GaAlN2 [P3m1], Mn substituting for Al (site 2 of 2), under +2% of biaxial strain in the (0001) plane, 25% Mn by revPBE → total magnetization of the cell 4 μ_B, largest single-site spin moment (m<sub>max</sub>) 3.755 μ_B
GaAs, neutral As vacancy, 32-atom supercell by WC (remark: doubtful) → total magnetization of the cell 0.000 μ_B, largest single-site spin moment (m<sub>max</sub>) 0.000 μ_B
ZnO, N-for-O substitution, with 12.5% nitrogen by GGA-PBEsol (remark: doubtful: the moment doesn't fit the electron count, so bands are partly filled on this k-mesh) → total magnetization of the cell 0.612 μ_B, largest single-site spin moment (m<sub>max</sub>) 0.198 μ_B
In<sub>2</sub>Ga<sub>3</sub>As<sub>3</sub>Sb<sub>2</sub> [P1, no. 1], Ge-for-Sb substitution (next to 1 Ga and 3 In), 1-in-6 replacement by HSE06 (remark: doubtful) → total magnetization of the cell 0.007 μ_B, largest single-site spin moment (m<sub>max</sub>) 0.000 μ_B
Sc<sub>2</sub>GaAlO<sub>6</sub> [Cm, no. 8], Mg-for-Sc substitution (4-fold site), with 25% magnesium by revTPSS → total magnetization of the cell 1 μ_B, largest single-site spin moment (m<sub>max</sub>) 0.523 μ_B
Li<sub>3</sub>SbS<sub>3</sub> [R-3, no. 148], neutral interstitial H, 28-atom supercell by GGA-PBEsol → total magnetization of the cell 1.003 μ_B, largest single-site spin moment (m<sub>max</sub>) 0.279 μ_B
CoNi<sub>3</sub>O<sub>4</sub> [Cmmm, no. 65], Fe-for-Co substitution, 1-in-4 replacement by HSE03 → total magnetization of the cell 37 μ_B, largest single-site spin moment (m<sub>max</sub>) 3.462 μ_B
ZnSnAs<sub>2</sub> [P3m1, no. 156], neutral Zn vacancy, 36-atom supercell by LDA (remark: doubtful) → total magnetization of the cell 0.174 μ_B, largest single-site spin moment (m<sub>max</sub>) 0.033 μ_B
TiO2 [P3121], P substituting for O, 1 in 18 by LDA → total magnetization of the cell 1 μ_B, largest single-site spin moment (m<sub>max</sub>) 0.717 μ_B
Bi<sub>4</sub>Se<sub>3</sub>Te<sub>3</sub> [Cm, no. 8], neutral Se-on-Bi antisite defect (site 1 of 4), 30-atom supercell by rVV10 (remark: doubtful) → total magnetization of the cell 0.333 μ_B, largest single-site spin moment (m<sub>max</sub>) 0.084 μ_B
NaH [Fm-3m], Sn substituting for Na, 1 in 16 by SCAN → total magnetization of the cell 1 μ_B, largest single-site spin moment (m<sub>max</sub>) 0.285 μ_B
Ge3Si3N8 [R3], O substituting for N (next to 2 Ge and 1 Si), 1 in 16 by WC → total magnetization of the cell 0.926 μ_B, largest single-site spin moment (m<sub>max</sub>) 0.190 μ_B
GeSe<sub>2</sub> [I-42d, no. 122], P-for-Se substitution, 1-in-16 replacement by RPBE → total magnetization of the cell 1 μ_B, largest single-site spin moment (m<sub>max</sub>) 0.335 μ_B
La2Ti2O7 [Cmc21], neutral O vacancy (site 1 of 7), 44-atom cell by GGA-PBE (remark: doubtful) → total magnetization of the cell 0.210 μ_B, largest single-site spin moment (m<sub>max</sub>) 0.059 μ_B
InP, neutral interstitial H, 32-atom supercell by GGA-PBE (remark: doubtful) → total magnetization of the cell 0.185 μ_B, largest single-site spin moment (m<sub>max</sub>) 0.021 μ_B
Cs<sub>2</sub>Rb<sub>2</sub>Cl<sub>3</sub>Br [Pmm2, no. 25], neutral Cs vacancy (site 2 of 2), biaxially strained by +0.8% in the (100) plane (tetragonal {110}), cell of 32 atoms by r²SCAN → total magnetization of the cell 1 μ_B, largest single-site spin moment (m<sub>max</sub>) 0.130 μ_B
Ga4TeSe2S [P3m1], neutral Ga-on-S antisite, 32-atom cell by LDA (remark: doubtful: the moment doesn't fit the electron count, so bands are partly filled on this k-mesh) → total magnetization of the cell 0.807 μ_B, largest single-site spin moment (m<sub>max</sub>) 0.223 μ_B
WMoO<sub>6</sub> [P4cc, no. 103], Ta-for-W substitution, 1-in-4 replacement by GGA-PBEsol (remark: doubtful: the moment doesn't fit the electron count, so bands are partly filled on this k-mesh) → total magnetization of the cell 0.538 μ_B, largest single-site spin moment (m<sub>max</sub>) 0.058 μ_B
In<sub>3</sub>AlP<sub>3</sub>Sb [Amm2, no. 38], neutral In-on-Sb antisite defect, 32-atom supercell by GGA-PBE (remark: doubtful) → total magnetization of the cell 0.444 μ_B, largest single-site spin moment (m<sub>max</sub>) 0.053 μ_B
TiSiO4 [Cmmm], Nb substituting for Ti, 1 in 4 by GGA-PBE (remark: doubtful: the moment doesn't fit the electron count, so bands are partly filled on this k-mesh) → total magnetization of the cell 0.601 μ_B, largest single-site spin moment (m<sub>max</sub>) 0.184 μ_B
KBBF (KBe<sub>2</sub>BO<sub>3</sub>F<sub>2</sub>) [R32, no. 155], neutral K vacancy, 36-atom supercell by revPBE → total magnetization of the cell 0.988 μ_B, largest single-site spin moment (m<sub>max</sub>) 0.076 μ_B
rock-salt EuO, neutral O vacancy, 32-atom supercell by GGA-PBEsol → total magnetization of the cell 112.4 μ_B, largest single-site spin moment (m<sub>max</sub>) 6.543 μ_B
2H-MoS<sub>2</sub>, neutral Mo vacancy, 24-atom supercell by LDA (remark: doubtful: the moment doesn't fit the electron count, so bands are partly filled on this k-mesh) → total magnetization of the cell 1.868 μ_B, largest single-site spin moment (m<sub>max</sub>) 0.215 μ_B
indium gallium aluminum nitride InGaAl2N4 [P-42m], V(In)× defect, 32-atom supercell by PBE0@PBE → total magnetization of the cell 3 μ_B, largest single-site spin moment (m<sub>max</sub>) 0.231 μ_B